Computed values

Task: estimate the mBJ result for BaAuO2 in C2/m.
Answer: calculated VBM–CBM gap 2.13 eV

Task: estimate the optPBE-vdW result for Cd2Hg3STe4 in R3m.
Answer: E_form -0.24 eV atom⁻¹